Calculated properties

Compound & Space group & Case & Functional & Remark & Result & lab value \\
\hline
Al2 O3 & R3m & neutral aluminum vacancy defect (v_Al) (5-fold site), supercell size: 35 atoms, chemical potential limit: O-rich & SevenNet-0 (machine-learned potential) & - & formation energy 3.3 eV & - \\
romarchite (SnO) & - & free-standing 2D crystal, 4 layers thick & optB88-vdW & - & ionization potential 4.4 eV & SnO (P4/nmm): ionisation energy 4.65 eV (film, p-type, measured in air, photoelectron spectroscopy in air) \\
ordered Sc0.5In0.5N & R-3m & - & DFT (PBEsol) & doubtful: it includes the strain energy of another functional's geometry & formation energy -0.9 eV per atom & - \\
Zr3S4Se2 & C2/m & sheet, 1 layer & PBE+D3(BJ) & - & electron affinity 5.2 eV & - \\